Relaxed structures from a DFT study of Er on Al's site in Al7BN8 (Cm)

They can include metastable forms and reference structures, such as a clean host or a free molecule. Learned potentials proposed many of the starting structures, and made any amorphous part.

A periodic cell (Al104B15ErN120), relaxed in r2SCAN with forces of up to 0.12 eV/Å left:
240
Lattice="9.7746 -9.1373 5.2844 -9.7746 -9.1373 -5.2844 4.8652 -9.1373 -10.5552" pbc="T T T"
Al 0.053 -22.855 -13.134
Al 0.066 -19.795 -13.13
N -1.846 -19.679 -13.086
Al 0.097 -16.77 -13.055
Al -4.889 -16.733 -13.105
Al 0.061 -13.695 -13.131
N -1.778 -16.894 -12.797
N 0.811 -21.328 -12.284
N -4.238 -15.229 -12.266
N 0.818 -15.215 -12.269
N 0.669 -18.303 -12.243
B -2.418 -18.231 -12.176
Al -2.394 -15.213 -12.181
N 2.967 -21.317 -10.671
N 2.97 -15.228 -10.669
N -1.919 -12.182 -10.675
Al 4.865 -21.315 -10.552
N -1.919 -18.301 -10.598
Al -0.019 -12.184 -10.551
N 3.079 -24.341 -10.544
Al 0.113 -21.318 -10.53
Al -0.018 -18.283 -10.533
N 3.13 -18.272 -10.522
Al -4.904 -15.226 -10.545
N -1.76 -15.205 -10.467
Al 0.114 -15.222 -10.51
Al 4.867 -15.23 -10.547
N 3.126 -12.182 -10.53
N 5.273 -25.913 -9.626
Al 2.464 -22.865 -9.639
N 5.485 -22.817 -9.632
N 0.607 -19.778 -9.622
Al 2.485 -19.764 -9.638
N 5.485 -19.821 -9.629
N 0.603 -16.777 -9.627
Al 2.484 -16.783 -9.638
N -4.281 -16.722 -9.626
Al -2.398 -16.716 -9.61
N 5.486 -16.725 -9.628
N -4.285 -13.726 -9.629
Al -2.406 -13.719 -9.611
N 0.609 -13.673 -9.625
Al 2.488 -13.671 -9.638
N 5.484 -13.734 -9.629
N 0.596 -10.687 -9.632
Al 2.473 -10.698 -9.641
N 5.497 -10.631 -9.636
Al 4.946 -22.858 -7.853
Al 4.948 -19.786 -7.851
Al 4.95 -16.763 -7.85
Al 9.825 -16.742 -7.852
Al -4.824 -13.695 -7.852
Al 4.952 -13.69 -7.85
N -6.737 -10.827 -7.851
Al -4.821 -10.678 -7.869
Al 4.964 -10.655 -7.85
Al 0.063 -10.648 -7.855
N 3.026 -22.974 -7.8
N 7.916 -22.736 -7.799
N 7.911 -19.925 -7.792
Al 0.066 -19.81 -7.848
Al 9.829 -19.81 -7.849
N 3.032 -19.674 -7.796
N 3.032 -16.876 -7.796
Al 0.067 -16.738 -7.848
N -1.85 -16.623 -7.776
N 7.911 -16.63 -7.794
N -1.849 -13.821 -7.779
N 7.912 -13.834 -7.792
Al 0.069 -13.712 -7.848
N 3.035 -13.576 -7.796
N 3.037 -10.773 -7.802
N -1.849 -10.535 -7.8
N 2.988 -7.481 -7.771
N 0.654 -21.321 -6.988
Al 2.493 -21.325 -6.986
N 5.699 -21.324 -7.011
B 7.325 -21.317 -6.988
N 10.417 -21.32 -6.982
N 0.817 -18.274 -7.01
B 2.448 -18.274 -6.995
N 5.538 -18.276 -6.99
Al 7.378 -18.275 -6.973
N 10.574 -18.275 -7.013
N -4.067 -15.226 -7.01
B -2.434 -15.226 -6.983
N 0.656 -15.226 -6.989
Al 2.497 -15.227 -6.982
N 5.7 -15.227 -7.011
B 7.33 -15.23 -6.99
N 10.409 -15.231 -6.992
B -7.318 -12.208 -7.016
N -4.231 -12.181 -6.993
Al -2.39 -12.176 -6.973
N 0.821 -12.177 -7.014
B 2.452 -12.174 -6.998
N 5.54 -12.174 -6.992
Al 7.382 -12.179 -6.976
N -4.045 -9.139 -7.04
B -2.431 -9.135 -7.014
N 0.641 -9.139 -6.983
Al 2.479 -9.14 -6.969
N 5.705 -9.117 -6.992
N 2.976 -18.276 -5.401
N 12.708 -18.291 -5.405
N -1.906 -15.227 -5.39
N 7.863 -15.231 -5.394
N -6.787 -12.24 -5.415
N 2.976 -12.171 -5.41
N -6.542 -9.348 -5.385
N -1.931 -9.129 -5.39
N 2.97 -6.091 -5.392
N 3.13 -21.332 -5.266
Al 5.006 -21.321 -5.253
Al 0.127 -18.272 -5.251
Al 4.876 -18.274 -5.275
Al 14.593 -18.295 -5.283
Al -0.007 -15.227 -5.273
N 3.135 -15.226 -5.259
Al 5.012 -15.227 -5.255
Al 9.765 -15.232 -5.269
Al -4.887 -12.192 -5.276
N -1.744 -12.182 -5.253
Al 0.129 -12.178 -5.258
Al 4.876 -12.179 -5.278
Al -4.704 -9.189 -5.286
Al -0.023 -9.131 -5.27
N 8.02 -18.274 -5.25
Al 9.9 -18.272 -5.249
N 8.013 -12.183 -5.247
N 3.129 -9.132 -5.248
Al 5.007 -9.135 -5.238
Al 0.107 -6.094 -5.249
N 0.609 -19.824 -4.359
Al 2.489 -19.841 -4.388
N 5.497 -19.773 -4.36
Al 7.377 -19.761 -4.362
Al -2.388 -16.783 -4.359
N 5.5 -16.777 -4.361
Al 7.38 -16.783 -4.363
N 0.615 -16.723 -4.354
Al 2.498 -16.717 -4.366
N 10.388 -16.727 -4.35
Al 12.283 -16.717 -4.359
N -4.269 -13.685 -4.356
Al -2.389 -13.671 -4.364
N 0.61 -13.726 -4.362
Al 2.489 -13.725 -4.393
N 5.501 -13.676 -4.365
Al 7.381 -13.678 -4.364
Al -7.258 -10.705 -4.387
Al -2.372 -10.701 -4.351
N 0.607 -10.629 -4.356
Al 2.491 -10.622 -4.364
Al -2.433 -7.579 -4.359
N 0.603 -7.638 -4.352
Al 2.485 -7.644 -4.36
N 0.601 -4.545 -4.354
Al 2.485 -4.54 -4.367
N 10.364 -13.729 -4.346
N -4.239 -10.71 -4.344
N 5.485 -10.689 -4.344
Al 7.366 -10.713 -4.329
Er -7.199 -7.647 -4.336
N -4.369 -7.585 -4.348
Al 0.084 -16.755 -2.573
Al 9.85 -16.762 -2.575
Al 4.96 -16.741 -2.584
N 3.042 -13.787 -2.574
Al 0.073 -13.685 -2.583
Al 4.961 -13.706 -2.592
Al 9.834 -13.691 -2.568
Al 0.082 -10.669 -2.574
Al 4.951 -10.645 -2.568
Al 0.062 -7.602 -2.577
Al 4.954 -7.622 -2.566
Al 0.073 -4.583 -2.573
N -1.84 -16.876 -2.516
N 7.934 -16.877 -2.519
N 3.048 -16.636 -2.527
N -1.843 -13.576 -2.522
N 7.923 -13.576 -2.514
N -1.829 -10.789 -2.512
N 7.922 -10.792 -2.496
N 3.036 -10.52 -2.521
N 3.037 -7.739 -2.518
N -1.864 -7.491 -2.521
N -1.841 -4.693 -2.513
N 3.034 -4.46 -2.526
Al 2.512 -18.323 -1.76
N 0.667 -18.275 -1.712
Al -2.394 -15.224 -1.715
N 0.822 -15.21 -1.732
N 5.563 -15.223 -1.74
Al 7.397 -15.229 -1.708
N 10.574 -15.223 -1.719
B 12.203 -15.231 -1.701
B 2.474 -15.141 -1.734
B -2.425 -12.187 -1.713
N 0.667 -12.18 -1.71
Al 2.507 -12.165 -1.709
N 5.707 -12.181 -1.73
B 7.339 -12.181 -1.707
Al -2.365 -9.151 -1.691
N 0.821 -9.132 -1.732
B 2.454 -9.129 -1.718
N 5.544 -9.135 -1.706
Al 7.385 -9.138 -1.687
B -2.425 -6.08 -1.704
N 0.655 -6.095 -1.71
Al 2.497 -6.099 -1.698
N 0.824 -3.05 -1.735
Al -2.381 -3.043 -1.699
N 3.043 -15.036 -0.255
N 7.867 -12.182 -0.11
N 2.984 -9.127 -0.118
Al 0.074 -15.205 0.011
Al 4.913 -15.172 -0.032
N 7.997 -15.233 0.035
Al 5.021 -12.169 0.027
Al 9.764 -12.183 0.009
N 3.146 -12.136 0.019
Al 0.138 -9.134 0.029
Al 4.884 -9.133 0.01
N 8.025 -9.136 0.036
N 3.141 -6.105 0.025
Al 5.018 -6.094 0.031
Al 0.137 -3.049 0.025
N 5.516 -13.713 0.934
Al 7.391 -13.729 0.927
Al 2.502 -13.619 0.895
Al 2.499 -10.669 0.918
N 5.507 -10.627 0.93
Al 7.386 -10.626 0.923
Al 2.499 -7.584 0.919
N 5.506 -7.639 0.928
Al 2.5 -4.624 0.918
Al 9.85 -10.652 2.704
N 7.932 -10.537 2.764
B 7.336 -9.142 3.565

A periodic cell (Al104B15ErN120), relaxed in r2SCAN with forces of up to 0.15 eV/Å left:
240
Lattice="9.7746 -9.1373 5.2844 -9.7746 -9.1373 -5.2844 4.8652 -9.1373 -10.5552" pbc="T T T"
Al 0.054 -22.864 -13.137
Al 0.066 -19.815 -13.131
N -1.845 -19.726 -13.078
Al -4.88 -16.748 -13.104
Al 0.088 -16.796 -13.049
N -1.775 -17.035 -12.755
N 0.818 -21.344 -12.287
N 0.868 -15.265 -12.267
N -4.224 -15.24 -12.26
B -2.401 -18.304 -12.175
N 0.681 -18.33 -12.244
Al -2.372 -15.349 -12.205
N 2.975 -21.324 -10.678
N 2.978 -15.239 -10.666
N -1.953 -12.116 -10.692
N -1.923 -18.339 -10.567
Al -0.024 -12.189 -10.587
N 3.103 -12.194 -10.551
N 3.087 -24.346 -10.549
Al 0.118 -21.331 -10.533
Al -0.024 -18.302 -10.539
N 3.133 -18.283 -10.527
Al -4.901 -15.235 -10.55
N -1.763 -15.208 -10.481
Al 0.115 -15.235 -10.534
Al 2.474 -13.681 -9.652
N 0.584 -10.697 -9.653
Al 2.47 -10.704 -9.657
N 5.295 -25.911 -9.626
Al 2.483 -22.868 -9.639
N 5.5 -22.82 -9.644
N 0.613 -19.792 -9.625
Al 2.483 -19.775 -9.65
N 5.479 -19.825 -9.63
N 0.596 -16.788 -9.636
Al 2.479 -16.793 -9.649
N -4.28 -16.73 -9.631
Al -2.396 -16.734 -9.615
N 5.487 -16.73 -9.633
N -4.294 -13.724 -9.634
Al -2.423 -13.726 -9.631
N 0.583 -13.674 -9.647
N 5.48 -13.736 -9.639
N 5.484 -10.641 -9.642
N 8.082 -23.362 -8.154
Al 5.009 -22.858 -7.855
Al 0.064 -19.819 -7.855
Al 4.914 -19.747 -7.871
Al 0.059 -16.745 -7.858
Al 4.935 -16.747 -7.862
Al 9.834 -16.748 -7.859
Al 0.055 -13.711 -7.865
Al 4.942 -13.69 -7.863
Al -4.839 -10.666 -7.854
Al 0.067 -10.652 -7.864
Al 4.953 -10.668 -7.857
N 3.069 -22.964 -7.798
Al 9.827 -19.838 -7.842
N 3.023 -19.674 -7.801
N 3.022 -16.879 -7.806
N -1.856 -16.627 -7.779
N 7.917 -16.615 -7.806
N -1.861 -13.813 -7.797
N 7.911 -13.847 -7.797
Al -4.83 -13.696 -7.85
N 3.023 -13.58 -7.814
N -6.747 -10.817 -7.841
N 3.023 -10.782 -7.817
N -1.848 -10.528 -7.787
N 2.997 -7.485 -7.773
N 7.871 -19.907 -7.728
N 10.365 -21.395 -7.032
N 0.663 -21.326 -6.993
Al 2.498 -21.331 -6.992
N 5.722 -21.253 -6.974
N 0.808 -18.28 -7.016
B 2.437 -18.274 -7.001
N 5.528 -18.256 -6.994
N 10.561 -18.294 -7.017
Al 7.364 -18.197 -6.958
N -4.072 -15.23 -7.018
B -2.443 -15.235 -6.992
N 0.643 -15.226 -7.007
Al 2.482 -15.227 -7
N 5.699 -15.225 -7.02
B 7.332 -15.216 -7
N 10.413 -15.241 -6.995
B -7.327 -12.2 -7.01
N -4.239 -12.178 -6.997
Al -2.398 -12.176 -6.974
N 0.812 -12.181 -7.028
B 2.445 -12.174 -7.01
N 5.533 -12.186 -6.998
Al 7.375 -12.202 -6.973
N -4.051 -9.133 -7.032
B -2.433 -9.126 -6.998
N 0.645 -9.144 -6.992
Al 2.486 -9.146 -6.973
N 5.693 -9.148 -6.992
B 7.191 -20.916 -6.772
N 2.966 -18.28 -5.415
N 12.712 -18.295 -5.411
N -1.915 -15.229 -5.401
N 7.87 -15.229 -5.4
N -6.793 -12.227 -5.414
N 2.971 -12.171 -5.431
N -6.569 -9.298 -5.361
N -1.926 -9.129 -5.39
N 2.975 -6.094 -5.39
N 3.116 -21.325 -5.261
Al 0.11 -18.278 -5.26
Al 4.862 -18.263 -5.277
Al 9.898 -18.269 -5.25
Al 14.61 -18.291 -5.284
Al -0.017 -15.226 -5.289
N 3.128 -15.229 -5.282
Al 5.006 -15.226 -5.265
Al 9.774 -15.232 -5.271
Al -4.895 -12.189 -5.276
N -1.751 -12.183 -5.259
Al 0.122 -12.18 -5.27
Al 4.872 -12.187 -5.286
Al -4.727 -9.177 -5.277
Al -0.018 -9.136 -5.276
N 3.132 -9.138 -5.252
Al 0.123 -6.102 -5.256
Al 4.973 -21.313 -5.215
N 8.013 -18.255 -5.244
N 8.017 -12.198 -5.247
Al 5.011 -9.148 -5.244
N 0.601 -19.823 -4.361
Al 2.475 -19.832 -4.378
Al -2.397 -16.788 -4.368
N 5.501 -16.775 -4.37
Al 7.38 -16.761 -4.354
N 0.597 -16.726 -4.375
Al 2.479 -16.719 -4.393
N 10.395 -16.729 -4.354
Al 12.291 -16.721 -4.363
N -4.274 -13.687 -4.36
Al -2.393 -13.672 -4.371
N 0.604 -13.728 -4.382
Al 2.483 -13.722 -4.422
N 5.505 -13.682 -4.378
Al 7.38 -13.683 -4.365
Al -7.269 -10.681 -4.38
Al -2.379 -10.701 -4.356
N 0.607 -10.636 -4.363
Al 2.491 -10.627 -4.372
Al 2.493 -7.653 -4.36
Al -2.435 -7.579 -4.36
N 0.615 -7.645 -4.359
N 0.601 -4.548 -4.359
Al 2.482 -4.545 -4.365
N 5.487 -19.758 -4.35
Al 7.364 -19.706 -4.309
N 10.38 -13.736 -4.343
N -4.246 -10.707 -4.35
N 5.479 -10.703 -4.345
Al 7.361 -10.737 -4.32
Er -7.169 -7.559 -4.292
N -4.37 -7.579 -4.346
Al -4.787 -4.69 -2.661
Al 0.07 -16.762 -2.59
Al 9.859 -16.762 -2.577
Al 4.952 -16.742 -2.595
N 3.04 -16.647 -2.577
N 3.045 -13.773 -2.628
Al 0.076 -13.694 -2.599
Al 4.959 -13.711 -2.608
Al 9.84 -13.695 -2.571
Al 0.084 -10.681 -2.582
Al 4.947 -10.653 -2.573
Al 0.072 -7.611 -2.585
Al 4.953 -7.63 -2.571
Al 0.073 -4.589 -2.576
N -1.855 -16.888 -2.525
N 7.941 -16.879 -2.519
N -1.841 -13.585 -2.532
N 7.931 -13.583 -2.518
N -1.824 -10.804 -2.521
N 7.922 -10.803 -2.494
N 3.032 -10.525 -2.522
N 3.038 -7.747 -2.514
N -1.844 -7.513 -2.528
N -1.834 -4.712 -2.525
N 3.03 -4.457 -2.526
N 0.811 -15.223 -1.763
B 2.486 -15.176 -1.799
N 5.571 -15.231 -1.764
N 0.653 -18.279 -1.725
Al 2.498 -18.303 -1.749
Al -2.389 -15.229 -1.718
Al 7.4 -15.231 -1.711
N 10.593 -15.222 -1.726
B 12.222 -15.238 -1.701
B -2.42 -12.198 -1.723
N 0.671 -12.191 -1.718
Al 2.513 -12.18 -1.72
N 5.709 -12.184 -1.74
B 7.344 -12.183 -1.711
Al -2.358 -9.167 -1.699
N 0.823 -9.143 -1.737
B 2.452 -9.145 -1.723
N 5.538 -9.143 -1.708
Al 7.379 -9.147 -1.694
B -2.414 -6.116 -1.704
N 0.659 -6.103 -1.716
Al 2.499 -6.102 -1.703
Al -2.412 -3.08 -1.721
N 0.817 -3.054 -1.74
N 3.054 -15.06 -0.391
Al 4.915 -15.168 -0.055
N 7.881 -12.175 -0.121
N 2.977 -9.141 -0.106
Al 0.083 -15.213 -0.006
N 8.021 -15.249 0.024
Al 0.005 -12.188 -0.006
N 3.15 -12.154 0.024
Al 5.03 -12.185 0.018
Al 9.77 -12.182 0.002
Al 0.138 -9.136 0.019
Al 4.876 -9.141 0.006
N 8.01 -9.143 0.031
Al 0.003 -6.097 0.002
N 3.139 -6.103 0.022
Al 5.014 -6.095 0.025
Al 0.122 -3.052 0.016
Al 2.526 -13.71 0.803
N 5.586 -13.717 0.872
Al 7.428 -13.734 0.902
Al 2.484 -10.695 0.917
N 5.482 -10.636 0.936
Al 7.373 -10.635 0.918
Al 2.498 -7.584 0.91
N 5.497 -7.644 0.92
Al 2.495 -4.617 0.912
Al 9.834 -10.658 2.703
N 7.909 -10.557 2.76
B 7.332 -9.155 3.562

A periodic cell (Al41B6ErN48, charge -2), relaxed in r2SCAN with forces of up to 0.15 eV/Å left:
96
Lattice="9.7657 0 0.0055 4.8829 -9.1373 0.0027 -0.0177 0 -10.5579" pbc="T T T"
Al 4.943 -6.073 -10.548
N 12.847 -6.118 -10.532
Al 4.9 -3.022 -10.542
N 8.02 -2.953 -10.514
Al 9.893 -3.026 -10.529
Al 9.661 -0.001 -10.514
N 10.448 -4.557 -9.674
Al 7.402 -4.523 -9.743
Al 12.305 -7.686 -9.563
N 5.324 -7.613 -9.637
N 10.296 -7.569 -9.615
Al 2.526 -4.604 -9.643
N 5.503 -4.537 -9.641
Al 2.501 -1.528 -9.645
N 5.524 -1.544 -9.613
N 10.387 -1.495 -9.632
Er 7.487 -7.525 -9.543
Al 7.427 -1.412 -9.541
N 8.089 -5.143 -8.183
Al 4.825 -7.674 -7.853
Al 9.829 -4.642 -7.925
Al 4.954 -1.507 -7.855
Al 9.75 -1.496 -7.863
Al 9.907 -7.622 -7.764
N 3.071 -4.627 -7.797
Al 4.988 -4.602 -7.847
N 3.051 -1.433 -7.783
N 12.73 -7.275 -7.684
N 7.865 -1.946 -7.688
N 8.034 -7.897 -7.46
Al 12.357 -9.111 -7.175
N 5.544 -6.141 -6.992
N 10.618 -6.051 -6.963
B 12.222 -6.03 -6.951
N 10.368 -3.075 -7.033
Al 2.457 -3.044 -6.994
N 0.859 -0.022 -6.982
N 5.61 -0.04 -6.984
Al 7.395 -6.228 -6.929
N 5.681 -3.046 -6.938
B 2.507 -0.034 -6.901
B 7.176 -2.767 -6.739
N 7.814 -3.025 -5.357
N 12.904 -9.131 -5.325
Al 4.878 -6.1 -5.276
Al 9.878 -6.068 -5.251
N 12.758 -6.043 -5.348
Al 9.741 -3.042 -5.309
N 2.994 -0.067 -5.291
Al 0.125 -0.002 -5.265
Al 4.894 -0.009 -5.285
N 8.002 -6.065 -5.206
N 3.085 -3.049 -5.249
Al 4.939 -3.045 -5.214
N 5.509 -7.596 -4.356
Al 7.388 -7.602 -4.355
N 10.381 -7.63 -4.385
Al 12.265 -7.633 -4.426
N 5.466 -4.589 -4.351
Al 7.335 -4.576 -4.366
N 10.364 -4.519 -4.358
N 10.353 -1.557 -4.353
Al 7.371 -1.441 -4.368
Al 2.476 -4.532 -4.344
Al 2.463 -1.582 -4.333
N 5.494 -1.504 -4.349
N 12.813 -7.717 -2.593
Al 4.961 -7.619 -2.58
Al 9.837 -7.596 -2.606
N 7.914 -4.613 -2.589
Al 9.826 -4.554 -2.587
Al 4.952 -4.542 -2.568
Al 4.939 -1.524 -2.578
Al 9.834 -1.496 -2.569
N 7.926 -1.379 -2.567
N 7.928 -7.492 -2.543
N 3.041 -4.434 -2.511
N 3.027 -1.681 -2.527
N 10.578 -9.123 -1.788
B 12.227 -9.121 -1.784
N 10.447 -6.081 -1.769
B 7.378 -6.009 -1.772
N 5.541 -9.127 -1.692
N 5.695 -6.068 -1.748
Al 12.276 -6.107 -1.714
B 2.472 -3.052 -1.711
N 5.553 -3.025 -1.712
Al 7.398 -2.989 -1.693
N 10.59 -3.034 -1.733
Al 2.505 -0.016 -1.717
N 7.955 -5.887 -0.375
N 12.688 -9.118 -0.306
N 3.021 -3.067 -0.13
N 3.228 -0.142 -0.058
Al 9.826 -6.024 -0.038
Al 5.083 -0.018 -0.001

A periodic cell (Al104B15ErN120, charge +2), relaxed in r2SCAN:
240
Lattice="9.7746 -9.1373 5.2844 -9.7746 -9.1373 -5.2844 4.8652 -9.1373 -10.5552" pbc="T T T"
Al -5.011 -16.602 -13.185
Al 0.043 -22.868 -13.142
N -1.802 -19.722 -12.99
N -2.876 -17.412 -12.57
N 0.807 -21.349 -12.285
N 0.656 -18.267 -12.255
N -4.375 -15.153 -12.237
N 0.947 -15.118 -12.186
Al -2.593 -15.436 -12.143
B -2.141 -18.564 -12.039
N 2.968 -21.335 -10.677
N -1.989 -12.137 -10.705
Al 4.84 -27.378 -10.553
N 3.086 -24.343 -10.551
N -1.828 -18.41 -10.568
N 2.972 -15.123 -10.635
Al -0.064 -12.176 -10.584
Al 0.116 -21.339 -10.528
Al 0.064 -18.3 -10.508
N 3.114 -18.275 -10.529
N -1.791 -15.263 -10.521
Al -4.994 -15.214 -10.522
Al 0.075 -15.225 -10.504
Al 4.875 -15.202 -10.548
N 3.078 -12.142 -10.528
N 0.566 -10.688 -9.666
N 5.365 -25.872 -9.632
Al 2.459 -22.87 -9.644
N 5.489 -22.819 -9.623
N 0.628 -19.804 -9.616
Al 2.497 -19.79 -9.626
N 5.449 -19.825 -9.627
Al -2.415 -16.765 -9.612
N 0.599 -16.765 -9.633
Al 2.478 -16.767 -9.649
N -4.292 -16.714 -9.631
N 5.447 -16.714 -9.639
Al -2.463 -13.75 -9.648
N -4.331 -13.724 -9.627
N 0.549 -13.659 -9.636
N 5.469 -13.704 -9.635
Al 2.441 -13.588 -9.574
Al 2.445 -10.648 -9.647
N 5.496 -10.605 -9.629
N 8.083 -23.717 -8.184
Al 4.925 -22.793 -7.858
Al 4.89 -19.727 -7.865
Al 4.913 -16.728 -7.858
Al 9.807 -16.744 -7.861
Al 0.021 -13.707 -7.853
Al 4.935 -13.662 -7.855
Al -4.867 -10.673 -7.857
Al 0.042 -10.653 -7.882
Al 4.917 -10.635 -7.882
N 3.006 -22.93 -7.802
Al 0.051 -19.813 -7.844
Al 9.785 -19.823 -7.845
N 3.003 -19.663 -7.787
N 3.004 -16.856 -7.814
Al 0.048 -16.74 -7.848
N -1.871 -16.648 -7.796
N 7.888 -16.609 -7.81
N -1.89 -13.836 -7.823
N 7.896 -13.843 -7.8
Al -4.867 -13.699 -7.843
N 3.016 -13.546 -7.779
N -6.775 -10.811 -7.821
N 3.015 -10.746 -7.809
N -1.871 -10.56 -7.83
N 2.907 -7.435 -7.8
N 7.836 -19.91 -7.726
N -4.067 -9.145 -7.05
N 10.306 -21.397 -7.041
N 0.623 -21.318 -6.977
Al 2.455 -21.311 -6.976
N 5.687 -21.235 -6.97
N 0.788 -18.272 -7.015
B 2.413 -18.271 -6.99
N 10.537 -18.288 -7.016
N 5.501 -18.239 -6.996
Al 7.331 -18.188 -6.962
N -4.1 -15.234 -7.018
B -2.471 -15.239 -6.995
N 0.625 -15.217 -7.007
Al 2.465 -15.214 -6.99
N 5.678 -15.201 -7.023
B 7.309 -15.214 -7
N 10.394 -15.24 -6.996
B -7.347 -12.181 -7.004
N -4.265 -12.183 -6.999
Al -2.425 -12.194 -7
N 0.797 -12.173 -7.029
B 2.428 -12.163 -6.987
N 5.535 -12.13 -7.003
B -2.441 -9.175 -7.049
N 0.628 -9.143 -7.023
Al 2.457 -9.113 -6.986
N 5.486 -8.968 -7.019
Al 7.373 -12.243 -6.943
B 7.144 -20.89 -6.76
N -1.914 -9.216 -5.513
N 2.938 -18.274 -5.419
N 12.707 -18.261 -5.404
N -1.938 -15.241 -5.418
N 7.839 -15.229 -5.409
N -6.799 -12.209 -5.39
N 2.957 -12.159 -5.423
N 2.898 -6.087 -5.372
Al 0.087 -18.274 -5.256
Al 4.832 -18.256 -5.279
N 7.978 -18.265 -5.253
Al 9.856 -18.265 -5.26
Al -0.036 -15.23 -5.288
N 3.109 -15.224 -5.277
Al 4.984 -15.217 -5.265
Al 9.737 -15.227 -5.281
Al -4.901 -12.191 -5.276
N -1.77 -12.215 -5.286
Al 0.101 -12.195 -5.277
Al 4.856 -12.164 -5.286
N -6.556 -9.274 -5.325
Al -4.712 -9.181 -5.289
Al -0.016 -9.165 -5.312
Al 0.113 -6.086 -5.261
N 3.077 -21.324 -5.248
Al 4.931 -21.312 -5.21
N 8.011 -12.212 -5.231
N 3.081 -9.132 -5.25
Al 4.935 -9.106 -5.201
Al -2.335 -7.676 -4.576
N 0.572 -19.815 -4.35
Al 2.447 -19.822 -4.368
N 5.447 -19.757 -4.355
Al -2.423 -16.788 -4.372
N 5.478 -16.767 -4.38
Al 7.353 -16.766 -4.366
N 0.577 -16.725 -4.373
Al 2.46 -16.717 -4.392
N 10.345 -16.724 -4.37
Al 12.22 -16.698 -4.388
N -4.296 -13.694 -4.364
Al -2.413 -13.694 -4.38
N 0.59 -13.732 -4.383
Al 2.469 -13.723 -4.407
N 5.484 -13.663 -4.384
Al 7.358 -13.696 -4.358
Al -7.27 -10.665 -4.382
Al -2.371 -10.732 -4.383
N 5.48 -10.666 -4.357
N 0.579 -10.649 -4.367
Al 2.459 -10.635 -4.362
N 0.559 -7.656 -4.382
N -4.294 -7.579 -4.374
Al 2.428 -7.649 -4.354
Al 7.321 -19.717 -4.329
N 10.357 -13.742 -4.346
Al 7.362 -10.776 -4.284
N -4.246 -10.704 -4.346
N 0.544 -4.537 -4.335
Al 2.429 -4.53 -4.348
Er -7.057 -7.581 -4.13
N -1.922 -7.889 -2.764
Al -4.87 -4.71 -2.661
Al 0.053 -16.764 -2.59
Al 9.826 -16.755 -2.589
N 3.027 -16.659 -2.582
Al 4.936 -16.747 -2.605
N 3.031 -13.793 -2.608
Al 0.062 -13.708 -2.603
Al 4.937 -13.712 -2.61
Al 9.812 -13.681 -2.574
Al -4.745 -10.675 -2.573
Al 0.08 -10.716 -2.584
Al 4.925 -10.652 -2.57
Al -0.027 -7.669 -2.62
Al -3.836 -7.558 -2.573
Al 4.924 -7.629 -2.564
N -1.876 -16.891 -2.528
N 7.915 -16.879 -2.536
N -1.858 -13.619 -2.538
N 7.903 -13.571 -2.518
N -1.839 -10.928 -2.528
N 7.905 -10.805 -2.479
N 3.01 -10.54 -2.511
N 3.004 -7.757 -2.52
Al 0.071 -4.571 -2.547
N 2.986 -4.46 -2.51
N -1.855 -4.642 -2.435
N 0.8 -15.227 -1.774
B 2.464 -15.209 -1.796
N 5.553 -15.23 -1.77
N 0.643 -18.27 -1.71
Al 2.489 -18.283 -1.718
Al -2.406 -15.243 -1.717
Al 7.383 -15.221 -1.732
N 10.545 -15.208 -1.732
B 12.15 -15.213 -1.718
B -2.415 -12.251 -1.742
N 0.663 -12.213 -1.71
Al 2.502 -12.208 -1.695
N 5.682 -12.184 -1.735
B 7.316 -12.188 -1.701
Al -2.325 -9.357 -1.691
N 0.787 -9.16 -1.747
B 2.42 -9.156 -1.726
N 5.513 -9.143 -1.707
Al 7.355 -9.149 -1.684
N 0.582 -6.144 -1.74
Al 2.442 -6.121 -1.711
Al -2.463 -2.974 -1.691
N 0.8 -3.038 -1.719
B -2.481 -5.615 -1.433
N 3.014 -15.148 -0.374
Al 4.899 -15.186 -0.066
N 7.84 -12.182 -0.097
N 2.939 -9.154 -0.104
Al 0.097 -15.211 -0.016
N 8.012 -15.229 0.009
Al -0.004 -12.198 -0.002
Al 5.008 -12.192 0.029
Al 9.73 -12.171 0.016
Al 0.133 -9.136 0.017
Al 4.843 -9.143 0.007
N 7.986 -9.145 0.034
N 3.096 -6.104 0.011
Al 4.979 -6.1 0.022
Al 0.106 -3.018 0.029
N 3.124 -12.209 0.073
Al 2.499 -13.798 0.817
N 5.543 -13.735 0.894
Al 7.39 -13.742 0.922
Al 2.455 -10.715 0.925
N 5.45 -10.636 0.937
Al 7.341 -10.626 0.923
Al 2.469 -7.586 0.91
N 5.467 -7.645 0.917
Al 2.484 -4.609 0.91
Al 9.819 -10.641 2.714
N 7.888 -10.524 2.764
B 7.318 -9.125 3.554
